Computed values

When a neutral Zr-on-Fe antisite in ZrTi3Fe4 in P4/mmm (32-atom cell) is calculated with r²SCAN (remark: doubtful: the result may have an error that comes from the set-up or the analysis), the average outward displacement of the defect's nearest neighbors is 0.068 angstrom.
We ran r²SCAN on a neutral magnesium-on-zinc antisite defect (Mg$_{Zn}$) in hexagonal ordered Mg$_{0.875}$Zn$_{0.125}$ in P-6m2, hexagonal (supercell of 48 atoms) and found that its average outward displacement of the defect's nearest neighbors is 0.059 angstrom and its largest host-atom relaxation distance is 0.061 angstrom.
We ran r²SCAN on a neutral Si vacancy in Mg6La2Si3 in P31m (66-atom cell) and found that its average outward displacement of the defect's nearest neighbors is -0.123 angstrom and its largest host-atom relaxation distance is 0.380 angstrom.
When a neutral Hg vacancy in KNaHg2Br6 in R-3 (40-atom cell) is calculated with r²SCAN, the average outward displacement of the defect's nearest neighbors is 0.184 angstrom and the largest host-atom relaxation distance is 0.528 angstrom.
When a neutral Sc vacancy (next to 3 As and 3 Te) in Sc8As3Te4S in R-3m (32-atom cell) is calculated with r²SCAN, the average outward displacement of the defect's nearest neighbors is -0.017 angstrom and the largest host-atom relaxation distance is 0.107 angstrom.
We ran r²SCAN on a neutral Si vacancy (next to 2 Ge, 4 Mo, 4 Ru and 4 Si) in Mo2Ru3Si3Ge2 in P2/m (30-atom cell) and found that its average outward displacement of the defect's nearest neighbors is -0.041 angstrom and its largest host-atom relaxation distance is 0.157 angstrom.
We ran r²SCAN on a neutral silicon vacancy defect (Vac$_{Si}$) (site 2 of 6) in orthorhombic Si$_8$CGe$_7$ in Pmm2, orthorhombic (supercell of 32 atoms) and found that its average outward displacement of the defect's nearest neighbors is -0.208 angstrom and its largest host-atom relaxation distance is 0.526 angstrom.
When a neutral platinum vacancy defect (Vac$_{Pt}$) (next to 9 Pt and 3 Ru) in trigonal Ru$_3$RhPt$_2$ in P3m1, trigonal (supercell of 54 atoms) is calculated with r²SCAN, the average outward displacement of the defect's nearest neighbors is -0.060 angstrom and the largest host-atom relaxation distance is 0.078 angstrom.
When a neutral sodium vacancy defect (Vac$_{Na}$) in trigonal NaIrS$_2$ in P-3m1, trigonal (supercell of 36 atoms) is calculated with r²SCAN, the average outward displacement of the defect's nearest neighbors is 0.002 angstrom and the largest host-atom relaxation distance is 0.086 angstrom.
We ran GGA-PBEsol on a neutral nickel vacancy defect (Vac$_{Ni}$) (next to 8 Co, 2 Ni and 2 Ru) in orthorhombic RuCo$_4$Ni$_3$ in Pmmm, orthorhombic (supercell of 32 atoms) and found that its average outward displacement of the defect's nearest neighbors is -0.028 angstrom and its largest host-atom relaxation distance is 0.081 angstrom.
We ran r²SCAN on a neutral rhodium vacancy defect (Vac$_{Rh}$) (site 2 of 4) in monoclinic ordered Sr$_{0.75}$Ca$_{0.25}$Rh$_2$ in Cm, monoclinic (supercell of 36 atoms) and found that its average outward displacement of the defect's nearest neighbors is 0.074 angstrom and its largest host-atom relaxation distance is 0.111 angstrom.
We ran r²SCAN on a neutral Pd vacancy in RhPd2Cu5 in I4/mmm (32-atom cell) and found that its average outward displacement of the defect's nearest neighbors is -0.055 angstrom and its largest host-atom relaxation distance is 0.101 angstrom.
When a neutral zinc vacancy defect (Vac$_{Zn}$) in cubic ScCo$_4$Zn in F-43m, cubic (supercell of 24 atoms) is calculated with r²SCAN, the average outward displacement of the defect's nearest neighbors is 0.000 angstrom and the largest host-atom relaxation distance is 0.100 angstrom.
We ran r²SCAN on a neutral magnesium vacancy defect (Va$_{Mg}$) in monoclinic magnesium metavanadate in C2/m, monoclinic (supercell of 54 atoms) and found that its average outward displacement of the defect's nearest neighbors is 0.211 angstrom and its largest host-atom relaxation distance is 0.385 angstrom.
When a neutral Ga-on-In antisite (site 1 of 2) in In2Ga6Se7S in P3m1 (48-atom cell) is calculated with r²SCAN+D3(BJ), the average outward displacement of the defect's nearest neighbors is -0.149 angstrom and the largest host-atom relaxation distance is 0.177 angstrom.
When a neutral lead vacancy defect (Vac$_{Pb}$) (site 1 of 4) in monoclinic Pb$_7$S$_2$Se$_5$ in C2/m, monoclinic (supercell of 42 atoms) is calculated with r²SCAN, the average outward displacement of the defect's nearest neighbors is 0.069 angstrom and the largest host-atom relaxation distance is 0.130 angstrom.
We ran r²SCAN on a neutral aluminum-on-arsenic antisite defect (Al$_{As}$) (site 1 of 3) in monoclinic In$_6$AlP$_4$As$_3$ in Cm, monoclinic (supercell of 42 atoms) and found that its average outward displacement of the defect's nearest neighbors is 0.024 angstrom and its largest host-atom relaxation distance is 0.105 angstrom.
When a neutral As-on-In antisite (site 1 of 5) in In5AlAs4Sb2 in P1 (24-atom cell) is calculated with r²SCAN, the average outward displacement of the defect's nearest neighbors is -0.013 angstrom and the largest host-atom relaxation distance is 0.025 angstrom.
We ran r²SCAN on a neutral barium vacancy defect (Vac$_{Ba}$) in tetragonal ordered Ba$_{0.5}$Sr$_{0.5}$MgSi in P4mm, tetragonal (supercell of 24 atoms) and found that its average outward displacement of the defect's nearest neighbors is -0.025 angstrom and its largest host-atom relaxation distance is 0.123 angstrom.
When a neutral tellurium vacancy defect (Vac$_{Te}$) (next to 2 Mo and 1 W) in monoclinic ordered W$_{0.25}$Mo$_{0.75}$Se$_{1.5}$Te$_{0.5}$ in Pm, monoclinic (supercell of 24 atoms) is calculated with r²SCAN+rVV10, the average outward displacement of the defect's nearest neighbors is -0.091 angstrom and the largest host-atom relaxation distance is 0.111 angstrom.
We ran r²SCAN on a neutral Ag vacancy (site 7 of 7) in Ag14GaSn in Amm2 (32-atom cell) and found that its average outward displacement of the defect's nearest neighbors is -0.034 angstrom and its largest host-atom relaxation distance is 0.161 angstrom.
When a neutral Bi-on-Mg antisite (site 5 of 5) in Mg12In3Bi in P4/mmm (32-atom cell) is calculated with r²SCAN, the average outward displacement of the defect's nearest neighbors is 0.061 angstrom and the largest host-atom relaxation distance is 0.198 angstrom.
We ran r²SCAN on a neutral vanadium vacancy defect (Va$_{V}$) in hexagonal RbVBr$_3$ in P6$_3$/mmc, hexagonal (supercell of 30 atoms) and found that its average outward displacement of the defect's nearest neighbors is 0.284 angstrom and its largest host-atom relaxation distance is 0.401 angstrom.
When a neutral Y vacancy (site 1 of 2) in LaY4Al5 in P4/mmm (40-atom cell) is calculated with r²SCAN, the average outward displacement of the defect's nearest neighbors is -0.505 angstrom and the largest host-atom relaxation distance is 0.566 angstrom.